{"compound": "Li3VOF5", "space_group": "P1", "system": "Sc substituting for vanadium, 1-in-4 replacement", "method": "HSE", "remark": "doubtful: the cell isn't fully relaxed", "calculated largest eigenvalue gap in the neighborhood of the Fermi level [eV]": 1.884, "calculated energy gap between occupied and unoccupied states [eV]": 1.884, "net magnetic moment of the simulation cell (spin only) [μB]": 2, "largest local magnetic moment (spin contribution) [μB]": 0.799}
{"compound": "Ga4N3P(11-20)", "space_group": "R3m", "system": "6.7 Å slab", "method": "r²SCAN", "E_surf [J/m²]": 0.95}
{"compound": "MgSiPAs", "space_group": "I2_12_12_1", "system": "Te substituting for As, 1-in-10 replacement", "method": "optB88-vdW", "calculated largest eigenvalue gap in the neighborhood of the Fermi level [eV]": 1.303, "calculated energy gap between occupied and unoccupied states [eV]": 0.000}
{"compound": "In2Al2P3As", "space_group": "Fmm2", "system": "Te substituting for As, 1-in-4 replacement", "method": "MACE-MPA-0 (machine-learned potential)", "substitutional energy [eV]": 0.15}
{"compound": "HfCoSi(010)", "space_group": "Pnma", "system": "5.7 Å slab", "method": "HSE", "work function Φ [eV]": 4.38}
{"compound": "Ir4RhAl5", "space_group": "P4/mmm", "system": "(110) surface, 8.5 Å film", "method": "HSE", "remark": "doubtful: it includes the strain energy of another functional's geometry", "E_surf [J/m²]": 2.18}
{"compound": "MnRh3Ga2(11-20)", "space_group": "P-3m1", "system": "6.3 Å slab", "method": "HSEsol", "total magnetic moment per atom [μ_B/atom]": 0.84}
{"compound": "AgBi2S3Cl(010)", "space_group": "P2_1/m", "system": "4.0 Å slab", "method": "GGA-PBEsol", "EA [eV]": 3.93}
{"compound": "Co2TeO3Cl2", "space_group": "P2_1/m", "method": "r2SCAN+rVV10", "atomic volume [Å³ per atom]": 16.3}
{"compound": "CZTS", "space_group": "I-4", "system": "Fe substituting for Zn, 1-in-4 replacement", "method": "HISS", "calculated largest eigenvalue gap in the neighborhood of the Fermi level [eV]": 2.075, "calculated energy gap between occupied and unoccupied states [eV]": 2.075, "net magnetic moment of the simulation cell (spin only) [μB]": 4, "largest local magnetic moment (spin contribution) [μB]": 3.579}
{"compound": "TaMo2Se4S2", "space_group": "Cm", "method": "rev-vdW-DF2", "formation energy per atom [eV per atom]": -0.85}
{"compound": "Sr2InGaO5", "space_group": "Ima2", "method": "GGA-PBEsol", "atomic volume [Å³ per atom]": 14.5}
{"compound": "SrCuAs", "space_group": "P63/mmc", "system": "(11-20) surface, 4.2 Å film", "method": "LDA", "valence band maximum below the vacuum level [eV]": 3.76}
{"compound": "Y2PdGa", "space_group": "P2_1/m", "method": "HSE", "remark": "doubtful: the k-mesh, or the interpolation on it, may be too coarse", "DOS within ~0.4 eV of E_F [states/eV per atom]": 0.463}
{"compound": "hafnium nitride", "space_group": "P6_3/mmc", "system": "neutral Hf vacancy defect, periodic cell with 36 atoms", "method": "GGA-PBEsol", "DOS within ~0.4 eV of E_F [states/eV per atom]": 0.246}
{"compound": "CdHg2Te3", "space_group": "Cc", "system": "Zn substituting for Cd, 1-in-6 replacement", "method": "r²SCAN", "calculated energy gap between occupied and unoccupied states [eV]": 0.054}